Calculated properties

With LDA, we obtain for orthorhombic AgAu (space group Pmma) an optical reflectance for 589 nm light of 79.34 %, a RI at 589 nm of 0.765, an extinction coefficient at 589 nm of 3.421, a RI at 193 nm of 1.108 and an extinction coefficient at 193 nm of 1.304.
With AM05, we obtain for MgPd3Cu2 (space group P-3m1) an optical reflectance for 589 nm light of 63.48 %, a RI at 589 nm of 2.211, an extinction coefficient at 589 nm of 3.730, a RI at 193 nm of 1.063 and an extinction coefficient at 193 nm of 1.344.
With HSE06+D3(BJ), we obtain for monoclinic Hg4Se3S (space group Cm) (remark: doubtful: the cells may differ in a second way, such as a distortion that only some of them made, so their differences needn't come from the stated change) an optical reflectance for 589 nm light of 25.77 %.
Calculations on monoclinic InLuGe2O7 (space group C2/m) (fixed InScGe2O7 cell) with HSE06 yield an optical reflectance for 589 nm light of 8.845 %, a RI at 589 nm of 1.847, an extinction coefficient at 589 nm of 0.000, a RI at 193 nm of 2.174 and an extinction coefficient at 193 nm of 0.226.
Calculations on tetragonal Ti2NbMn3 (space group P4/mmm) (-1.5% [001] uniaxial strain) with r2SCAN yield an optical reflectance for 589 nm light of 56.95 %, a RI at 589 nm of 5.073, an extinction coefficient at 589 nm of 3.203, a RI at 193 nm of 0.744 and an extinction coefficient at 193 nm of 2.689.
Calculations on Ta2TiWCo8 (space group P-4m2) (at 2 GPa) with N12 yield an optical reflectance for 589 nm light of 59.97 %, a RI at 589 nm of 3.068, an extinction coefficient at 589 nm of 3.756, a RI at 193 nm of 0.875 and an extinction coefficient at 193 nm of 2.445.
With PBEsol, we obtain for orthorhombic Pb2SeS3 (space group Pmc2_1) an optical reflectance for 589 nm light of 41.12 %, a RI at 589 nm of 4.041, an extinction coefficient at 589 nm of 1.430, a RI at 193 nm of 1.335 and an extinction coefficient at 193 nm of 2.011.
With PBEsol, we obtain for orthorhombic Cu6SiGe (space group Pmm2) (-3% [100] uniaxial strain) an optical reflectance for 589 nm light of 51.67 %, a RI at 589 nm of 3.052, an extinction coefficient at 589 nm of 2.974, a RI at 193 nm of 1.401 and an extinction coefficient at 193 nm of 2.084.
With r2SCAN, we obtain for orthorhombic Al2NbB4 (space group Immm) an optical reflectance for 589 nm light of 48.35 %, a RI at 589 nm of 3.050, an extinction coefficient at 589 nm of 2.687, a RI at 193 nm of 2.361 and an extinction coefficient at 193 nm of 2.587.
Calculations on CuZnO2 (space group P3m1) with SOGGA yield an optical reflectance for 589 nm light of 9.502 %, a RI at 589 nm of 1.184, an extinction coefficient at 589 nm of 0.681, a RI at 193 nm of 1.804 and an extinction coefficient at 193 nm of 0.588.
Calculations on CoPtCuAl5 (space group P4mm) with r2SCAN yield an optical reflectance for 589 nm light of 67.31 %, a RI at 589 nm of 2.611, an extinction coefficient at 589 nm of 4.349 and an extinction coefficient at 193 nm of 2.006.
With rev-vdW-DF2, we obtain for tetragonal SnPbSeTe (space group P4/nmm) ((001) biaxial strain, ε = -1.5%) an optical reflectance for 589 nm light of 64.08 %, a RI at 193 nm of 1.293 and an extinction coefficient at 193 nm of 1.729.